Simulation summary

O vacancy in the interfacial region of orthorhombic HfO2(100) on amorphous SiO2, 5.0 Å into the amorphous SiO2 from interface 1, total charge 0, reaction: Si-Si + a free H atom → Si• + H-Si, or a bridge of H by DFT-HSE06 (remark: one path at one site in one model; an end point may not be fully relaxed; may include a change elsewhere in the stack; the path dips below its end; not checked against measurements) -> relative energy of the final state, neutral site plus free H atom as reference -1.23 eV